Sr3Al2Sn2 (No. 71); HSE12s; D(E) averaged from about 0.2 eV below to about 0.2 eV above EF: 0.258 states/eV per atom
MgSn2O3 (No. 59), neutral V_Sn defect, 24-atom cell; r2SCAN+D3(BJ); average nearest-neighbor outward relaxation at the defect site: 0.162 Å; maximum atomic displacement in the host lattice: 1.421 Å
ordered Hf0.25Zr0.75Co (No. 47), neutral V_Zr defect (site 2 of 2), 32-atom cell; r²SCAN; average nearest-neighbor outward relaxation at the defect site: 0.369 Å; maximum atomic displacement in the host lattice: 0.604 Å
ordered Ga0.25Al0.75As0.625Sb0.375 (No. 8), neutral V_Sb defect (site 1 of 3), 48-atom cell; r²SCAN; average nearest-neighbor outward relaxation at the defect site: -0.355 Å; maximum atomic displacement in the host lattice: 0.491 Å
MgTe (F-43m), Ga substituting for Mg, 1 in 16; r²SCAN; substitution energy E_sub: 2.31 eV
TaCu2Al (No. 99), (110) surface plane, 9.9 Å film; GGA-PBEsol; D(E) averaged from about 0.2 eV below to about 0.2 eV above EF: 0.525 states/eV per atom
IrCo4Al5 (No. 65); OFR2 (remark: doubtful: it includes the strain energy of another functional's geometry); formation energy from the elements: -0.66 eV/atom
Ti3Nb2Ru5 (No. 10); GGA-PBEsol (remark: without LO-TO splitting); highest-frequency Γ mode without LO–TO splitting: 299 1/cm
TiW2Mn (F-43m), (110) surface, 8.6 Å film; MACE-MPA-0 (machine-learned potential); specific surface energy: 2.65 J/m²
Sc3O (P6322); SevenNet-0 (machine-learned potential) (remark: without LO-TO splitting); highest-frequency Γ mode without LO–TO splitting: 265 1/cm
BaSn5Te6 (No. 12), (010) surface plane, 6.8 Å film; GGA-PBEsol; electron work function: 4.65 eV
ordered Zr0.25Ti0.75PtSi (No. 6); r²SCAN; cell parameter a: 6.434 Å; b: 3.822 Å; c lattice constant: 7.402 Å
TaMnCoGa (No. 216), Ru_Co defect, 1 in 8; HSE; calculated largest eigenvalue gap in the neighborhood of the Fermi level: 0.837 eV; calculated HOMO-LUMO gap: 0.000 eV
Hf4FePt (No. 124); GGA-PBEsol; stiffness matrix element C33: 236.2 GPa; stiffness matrix element C44: 41.30 GPa; Poisson's ratio (Hill): 0.373; polycrystalline P-wave velocity: 3.740 km/s; polycrystalline transverse sound velocity: 1.681 km/s; θD from elastic constants: 213.3 K
V5W2Cr (No. 139); GGA-PBEsol; D(E) averaged from about 0.2 eV below to about 0.2 eV above EF: 1.098 states/eV per atom
MoCoNi2 (No. 63), (001) surface plane, 6.2 Å film; r2SCAN+rVV10; specific surface energy: 2.85 J/m²
NiSe (R-3m), sheet, 3 layers; optB86b-vdW; D(E) averaged from about 0.2 eV below to about 0.2 eV above EF: 0.776 states/eV per atom
filled skutterudite Co4SnSb12, neutral V_Sb defect, 34-atom cell, from the pure elements; LDA (remark: doubtful); formation energy E_f: -0.80 eV
Cs2Mo3As3 (No. 187), Si_As defect (site 2 of 2), 1 in 12; HSE12s; D(E) averaged from about 0.4 eV below to about 0.4 eV above EF: 0.351 states/eV per atom
Fe3Co (No. 129), (100) surface plane, 4.2 Å film; PBEsol+DMFT; maximum long-time d-shell magnetic moment in the paramagnetic phase: 2.751 μB; largest unscreened (instantaneous) d-shell local moment: 2.890 μB
HfNi4Au (No. 216), Li_Ni defect, 1 in 16; HSE; substitution energy E_sub: 0.20 eV
Hf2Ta2C3 (No. 2), neutral C_i defect, 35-atom cell; GGA-PBEsol (remark: doubtful: it relaxed to a cell whose proportions differ from the given one's by over 8%); D(E) averaged from about 0.4 eV below to about 0.4 eV above EF: 0.271 states/eV per atom
Sc3Ta2NbC6, (010)-cut slab, about 14 Å thick ({11-20} on the underlying hexagonal axes), with Zr for the outermost Sc; r²SCAN; electron work function: 3.78 eV
perovskite NaCoF3; r2SCAN+rVV10 (remark: not the ground state); calculated band gap Eg: 1.34 eV